Simulation summary

- CdF2(111), top Cd atom (originally bonded to 7 F) carrying 2 Me2amd (the surface has 2 F fewer; Me2amd = N,N'-dimethylacetamidinate), 1.50 nm² cell: r²SCAN+rVV10 (remark: a state may be metastable) Cd Bader charge 1.42 e, total Bader charge on the ligands -0.97 e, Δz of the Cd atom (positive outward) 0.20 angstrom, shortest Cd–surface bond length 2.28 angstrom, residual coordination number of the Cd atom to the surface 5
- gas-phase protolysis SiH(N(CH3)2)3 + HBr → SiHBr(N(CH3)2)2 + HN(CH3)2: r²SCAN-D4//ωB97X-D3(BJ) (remark: the same calculation in ωB97M-V missed its lab check on activation energies) TS enthalpy at 298 K relative to separated reactants (singlet pathway, step 2 of 2) -22.6 kJ/mol